Simulation summary

compound	symmetry	case	functional	remark	highest zone-center phonon frequency [cm-1]
Na$_{2}$ScO$_{6}$I	R$\bar{3}$, no. 148	-	MACE-MPA-0 (machine-learned potential)	without LO-TO splitting	732
CrVO4-type AlPO$_{4}$	-	-	r²SCAN	without LO-TO splitting	1198
HfPt$_{2}$S$_{2}$Se$_{4}$	Cm, no. 8	-	r2SCAN+D3(BJ)	without LO-TO splitting	338
HgBe$_{3}$S$_{3}$Se	R3m, no. 160	+1% uniaxial strain along [11-20]	PBEsol	without LO-TO splitting	637
WPtAgAl	F$\bar{4}$3m, no. 216	-	BLYP	without LO-TO splitting	220
hcp Ag	P6$_{3}$/mmc, no. 194	-	HSE06	without LO-TO splitting	162
Sr$_{2}$Ir$_{2}$GaGe	P4mm, no. 99	-	SevenNet-l3i5 (machine-learned potential)	doubtful: it relaxed to a cell whose proportions differ from the given one's by over 8%; without LO-TO splitting	226
Ti4AlN2S	P-6m2	-	MACE-MPA-0 (machine-learned potential)	without LO-TO splitting	471